Simulation summary

RaHfSe3 in Pnma, orthorhombic was studied in r2SCAN meta-GGA, where its ρ_calc equals 7.39 g/cm3 and its cohesive energy equals 4.96 eV atom⁻¹.
magnesium fluorozirconate in P312, trigonal was studied in r2SCAN meta-GGA, where its ρ_calc equals 3.61 g/cm3, its decomposition energy (negative if stable) equals 18 meV/atom and its cohesive energy equals 5.52 eV atom⁻¹.